| formula | space group | method | absorption of a small sphere in water (400 to 700 nm) [μm²/μm³] | absorption of a small sphere in water (700 to 1350 nm) [μm²/μm³] |
|---|---|---|---|---|
| Zr2CuAl5 | Pbam | r2SCAN meta-GGA | 12 | 6.6 |
| Y4AlS3 | Cmmm | r2SCAN meta-GGA | 27 | 9.5 |